| formula | symmetry | functional | result |
|---|---|---|---|
| Ag3InSe4Ti | P-43m | r2SCAN+rVV10 | gap slope with pressure 16.6 meV/GPa; calculated gap slope with log volume -0.61 eV; calculated least direct gap slope with log volume 4.42 eV; hydrostatic bulk modulus 36.8 GPa |
| Cs2F6FeNa | Fm-3m | r2SCAN+U | gap slope with pressure -4.8 meV/GPa; calculated gap slope with log volume 0.20 eV; calculated least direct gap slope with log volume 0.20 eV; log moment slope with log volume 0.00; hydrostatic bulk modulus 42.5 GPa |
| C14H28Cu2O20 | P-1 | r2SCAN+rVV10 | gap slope with pressure 61.2 meV/GPa; calculated gap slope with log volume -1.91 eV; calculated least direct gap slope with log volume -1.89 eV; hydrostatic bulk modulus 31.2 GPa |
| C8H12N12 | P21/c | r2SCAN+rVV10 | gap slope with pressure 10.0 meV/GPa; calculated gap slope with log volume -0.14 eV; calculated least direct gap slope with log volume -0.23 eV; hydrostatic bulk modulus 14.3 GPa |
| CrF8NaSr2 | P21/c | r2SCAN+U | gap slope with pressure 10.8 meV/GPa; calculated gap slope with log volume -0.56 eV; calculated least direct gap slope with log volume -0.58 eV; log moment slope with log volume 0.02; hydrostatic bulk modulus 51.8 GPa |
| LiC5H3O4N2·H2O | P1 | r2SCAN+rVV10 | gap slope with pressure -64.3 meV/GPa; calculated gap slope with log volume 1.28 eV; hydrostatic bulk modulus 19.9 GPa |
| H6LiMn3O24Se8 | R-3 | r2SCAN+U | gap slope with pressure 0.3 meV/GPa; calculated gap slope with log volume -0.01 eV; calculated least direct gap slope with log volume -0.11 eV; log moment slope with log volume 0.07; hydrostatic bulk modulus 36.9 GPa |
| AgF6Sr | P-1 | r2SCAN | gap slope with pressure -16.9 meV/GPa; calculated gap slope with log volume 0.78 eV; calculated least direct gap slope with log volume 0.59 eV; log moment slope with log volume -0.17; hydrostatic bulk modulus 46.0 GPa |
| KCr5S8 | C2/m | r2SCAN | gap slope with pressure -30.9 meV/GPa; calculated gap slope with log volume 1.84 eV; calculated least direct gap slope with log volume 1.89 eV; log moment slope with log volume 0.32; hydrostatic bulk modulus 59.5 GPa |
| scandium thiophosphate | P21/c | r2SCAN+rVV10 | gap slope with pressure -14.9 meV/GPa; calculated gap slope with log volume 0.34 eV; calculated least direct gap slope with log volume 0.34 eV; hydrostatic bulk modulus 22.9 GPa |
| Ba2S6Th | P42/nmc | r2SCAN+rVV10 | gap slope with pressure -33.7 meV/GPa; calculated gap slope with log volume 1.74 eV; calculated least direct gap slope with log volume 1.51 eV; hydrostatic bulk modulus 51.6 GPa |
| C2H10As2N2O4 | C2/c | r2SCAN+rVV10 | gap slope with pressure -15.7 meV/GPa; calculated gap slope with log volume 0.30 eV; calculated least direct gap slope with log volume -0.01 eV; hydrostatic bulk modulus 19.1 GPa |